Simulation summary

- hydroxylated monoclinic HfO2(-111) surface (2.3 terminal OH/nm², 2.3 bridging OH/nm²), surface Hf atom (bonded to 6 O, and to N of the adsorbate; 2.0 Å below the adsorbate-free surface's top heavy atom) beside intact adsorbed SiH2(NMe2)2, coverage 0.76 per nm²: HSE06 ΔSCF on r2SCAN+rVV10 geometries (remark: its lab check passed, but had no case like this; its calibration, in a metal, may not carry over; a bond of the surface opens; less sure for a transition metal in a compound) Hf 4f7/2 BE (vs. E_vac of the adsorbate-free surface, one-point calibration to experiment) 21.72 eV
- Si3N4 (amorphous, surface F: 4.3 nm⁻², surface NH: 4.3 nm⁻²), etch step (*N)SiF3 + HF(g) + HF(g) → *NH + HF(g) + SiF4(g) (HF breaking the last Si-N back bond, with a second HF as the proton's relay; once the site has reacted with 2 HF), at the Si that starts bonded to F at 1.57, F at 1.57, F at 1.58 and N at 1.68 Å, whose 1.68 Å bond breaks, 1.16 nm² cell: HSE06-D3(BJ)//r2SCAN+rVV10 (remark: r2SCAN+rVV10 missed its lab check on barriers; a higher saddle may lie on the way; a proton is already shared or passed in the adsorbed state; its edge-sharing tetrahedra may be unusually reactive; one patch of a glass that a learned potential made; one site of one small amorphous model; the reference surface relaxed to a lower form; the surface is metastable, as it has a lower form) activation energy from the adsorbed state 1.48 eV
- amorphous oxide of Ga and Zn in the atomic ratio 1:5, Zn atom (bonded to 4 O; 3.46 Å from the defect) at an O vacancy holding one H (charge -1; as H on metal; the missing O was bonded to 2 Ga and 1 Zn; nearest metals Ga at 1.4 Å, Ga at 1.6 Å, Zn at 1.7 Å, Zn at 3.2 Å and Zn at 3.3 Å): HSE06 on r2SCAN geometries (remark: such values missed their lab check; a learned potential made the glass; it may ionize in a larger cell; metals trap two of the electrons, and in HSE06 such forms are almost never as stable as charge +1) ⁶⁷Zn NQCC (C_Q) 19.4 MHz
- monoclinic ZrO2 (P21/c), N on O's site next to Y on Zr's site, charge +1, spin 1/2, on the O site with 3 Zr at a mean 2.09 Å, about C1 symmetry, nucleus: O with 3 Zr at 2.08 to 2.17 Å, 2.63 Å from the atom with the most spin: r2SCAN on HSE06 geometries (remark: in a test radical the isotropic part was over 25% off the all-electron value) ¹⁷O isotropic hyperfine coupling constant -7.17 MHz, anisotropic part b of the ¹⁷O hyperfine interaction (A∥ = a_iso + 2b) -5.38 MHz
- hydroxylated α-Al2O3(0001) surface (15.3 bridging OH nm⁻²), reaction O-AlBr2* + H2O → O-AlBr(OH)* + HBr (co-reactant's ligand exchange; following O-H* + AlBr3 → O-AlBr2* + HBr; the grafted Al is bonded to one O and two OH of the surface), 1.37 nm² cell: r2SCAN+rVV10 (remark: not checked against measurements; other bonds change too) energy change on going from the separated reactants to the separated products 0.20 eV, E_rxn with the gaseous product still adsorbed, relative to the separated reactants -0.52 eV, desorption energy E_des (gaseous product) 0.72 eV
- Al–As bond cleavage in AlCl2(H2O)-AsH2 (a cluster model of AlAs) by HCl in aqueous solution, 3 further explicit waters, etchant at 1 mol/L, its parts already together, a path on which the metal first binds the new group: PBE0-D3(BJ)/SMD//B3LYP-D4 (remark: this method missed its lab check; the metal has fewer neighbors than in many solids, so may react far more easily than its film; the metal may hold too few waters; ωB97M-V's barriers on metals are below measured ones) Gibbs free energy barrier at 25 °C (largest rise from the reactants or any preceding minimum) 46.2 kJ mol⁻¹, log10 of the per-bond transition state theory rate in s⁻¹ at 25 °C with 1 M preformed etchant complex 4.7
- rock salt PbS, S-site Br: DD-RSH-CAM (remark: a further charge may be stable; this method missed its lab check) q_max (stable charge states) 1 e, lowest stable charge state 0.00 e
- bare, unpassivated (100) TiN, surface N atom (bonded to 5 Ti, and to Si of the adsorbate; level with the adsorbate-free surface's top heavy atom) beside intact adsorbed SiH2, coverage 0.86 per nm²: r2SCAN+rVV10 length of the shortest nitrogen–titanium bond 2.14 angstrom, N-Ti bond length (max) 2.22 angstrom, N–Si bond length to the adsorbate 1.81 angstrom
- otherwise H-terminated Si(110), band of the Si-H stretch of SiH bonded to three Si (2 modes per cell) beside the reacting site before the step AsH3(g) → AsH2* + H* (at two bonded surface atoms (bare Si and bare Si)), 1.3 nm² cell: r2SCAN+rVV10 avg. bond length (stretching bonds) 1.496 angstrom, Cartesian harmonic force constant k coupling the two atoms along their bond 15.7 eV/Å²
- substitutional P on Rh sites at the RhAl(110)/O-terminated α-quartz SiO2(0001) coincidence interface, most stable site, one solute atom per 1.25 nm², matched at 10:6 surface cells, rotated by 0°, SiO2 strained by 0.9% and -1.1%: DFT (r2SCAN) (remark: an idealized interface, with no sites tried inside the SiO2; the partner has distorted) shortest P–Rh interatomic distance involving the solute 2.39 angstrom, shortest P–Al interatomic distance involving the solute 2.79 angstrom, Bader charge of solute P -0.27 e, Voronoi polyhedral volume of the P solute atom 16.0 Å3
- polar Pca2₁ phase of HfO2 with 6.25 cat.% Na and compensating vacancies on 4.69% of O sites, stress-free, one quasi-random Hf30Na2O61 cell, uniform polarization reversal through the tetragonal structure: HSE06 on r2SCAN+rVV10 geometries (remark: the tetragonal structure is distorted) calculated bandgap (at the transition state) 5.71 eV
- O vacancy with added H and F near the interface of amorphous SiO2 on amorphous InGaZnO4, 1.2 Å into the amorphous InGaZnO4 from interface 2: DFT (r2SCAN) (remark: one site in one model; a metastable level in HSE06; the glass itself may hold the carrier; the same calculation in HSE06 missed its lab check) (+1/0) charge transition level above the VBM of amorphous InGaZnO4 1.43 eV
- amorphous mixed oxide of indium, gallium and zinc in the atomic proportions 1:1:4, O atom (of a hydroxyl; neighbours Zn at 2.03 Å (which has 5 O), Zn at 2.06 Å (4 O), In at 2.33 Å (6 O); H at 0.997 Å; 1.0 Å from the defect) at interstitial H (charge +1; as a hydroxyl; nearest metals Zn at 2.4 Å, In at 2.5 Å, Zn at 2.5 Å, In at 2.6 Å and Zn at 2.7 Å): r2SCAN with half a core hole (remark: such values missed their lab check; a learned potential made the glass; includes a lasting rearrangement of the glass) oxygen K-edge absorption threshold shift ΔE relative to the same atom in the absence of the defect 1.94 eV, ΔE_centroid (O K-edge XAS, relative to the same atom without the defect) 1.20 eV
- amorphous oxide of Ga and Zn in the atomic ratio 1:1, O atom (neighbours Ga at 1.84 Å (which has 4 O), Zn at 1.90 Å (4 O), Zn at 1.96 Å (4 O)), defect-free, quenched sample 5, 1 eV broadening, energy scale calibrated to ZnO's measured peak: LAK with a full core hole on r2SCAN geometries (remark: such values missed their lab check; a learned potential made the glass) O K-edge absorption onset at a cross section of 0.25 Mb 531.99 eV, intensity-weighted mean energy of the O K-edge absorption (528–548 eV) 538.52 eV, O K-edge NEXAFS peak position (1st of 3) 535.6 eV, absorption peak position E_peak at the O K edge (peak 2 of 3) 537.4 eV, O K-edge XAS peak energy E_peak (3rd of 3) 546.9 eV
- S diffusion within the Σ5 symmetric tilt grain boundary with (210) boundary plane and [001] tilt axis in fcc Rh: DFT (r2SCAN) (remark: this method missed its lab check) relative energy of substitutional S, referenced to the most stable S state there 0.08 eV, relative energy of the substitutional S–vacancy pair on Rh sites, referenced to the most stable S state there 0.87 eV, energy of the S interstitial/interstitialcy relative to the lowest-energy S configuration there 0.00 eV
- layered Ruddlesden-Popper perovskite Ba4Hf3O10, (001) film at 0% biaxial strain, space group I4/mmm: r2SCAN+rVV10 (remark: not checked against measurements) fractional contribution of oxygen to the valence band edge 0.99, Hf character of the CBM 0.88, Ba character of the CBM 0.08